Ag2PbGeTe4 [Ama2], -0.8% equibiaxial strain in (001) by TPSS => hole mass (harmonic mean over directions) 0.193 m_e, energy relative to the unstrained cell 0.509 meV/atom, mean in-plane stress, positive in tension -0.312 GPa